Calculated properties

Within DFT-r2SCAN, the (112) surface of CsSnBi [P-4m2] is found to have a surface energy γ of 0.17 J m-2.
β-indium sulphide was studied in DFT-HSE06, where its net magnetic moment μ equals 0.00 μB/atom.
La4Tl3 [I4/mmm] was studied in r2SCAN, from the optical spectrum, where its intraband plasma frequency equals 3.01 eV.
Within HSE06, with r2SCAN's spin-orbit correction, GaCl2F [Immm] (wavelength: 193, thickness: 2000, diameter: 80, bias: 5, gap: HSE06, bands: semilocal) is found to have a computed bandgap of the photodiode absorber of 5.21 eV.
NaAgIn₂Se₂S₂ [R3̄m] was studied in DFT-r2SCAN, where its computed bandgap energy equals 1.02 eV.
Sr₈Ni₇H₂₄ [Pm3̄m] was studied in DFT-r2SCAN, where its net magnetic moment μ equals 0.00 μB/atom.
Bi₆Ti₃O₁₄Te [Pnc2] was studied in DFT-r2SCAN, where its E_f equals -2.00 eV per atom.
Fe₅CoB₂ (110) [Pmn2₁] was studied in DFT-r2SCAN, where its surface energy γ equals 2.58 J m-2.
ZrSnTe₃ [R3̄] was studied in DFT-HSE06, where its E_f equals -0.64 eV per atom.
Within r2SCAN+rVV10, CaSn₄Te₅ [P4/nmm] is found to have a compression modulus of 45 GPa.
Within HSE06, without spin-orbit coupling, tetragonal silicon(IV) sulfide is found to have a computed bandgap of the photodiode absorber of 4.28 eV.
CdSnTe₂ [I4̄2d] was studied in r2SCAN+rVV10, where its mass per unit volume equals 5.94 g/cc, its decomposition energy ΔE_d (compound minus competing phases) equals 203 meV per atom and its cohesive energy of the solid equals 2.62 eV per atom.
Within DFT-r2SCAN, BaHo₂PtO₅ [Pnma] is found to have a compression modulus of 121 GPa.
GaGeSiP [R3m] (temperature: 300) was studied in DFT-HSE06, where its lattice thermal conductivity along the c axis at 300 K (BTE, HSE06) equals 84.81 W/mK.
ruthenium dibromide [P3̄m1] was studied in rev-vdW-DF2, where its mass per unit volume equals 6.32 g/cc and its decomposition energy ΔE_d (compound minus competing phases) equals 184 meV per atom.
Sc2SnTe [P63/mmc] was studied in r2SCAN+rVV10, where its mass per unit volume equals 5.47 g/cc, its cohesive energy of the solid equals 4.65 eV per atom and its density of states at the Fermi energy equals 0.218 per eV per atom.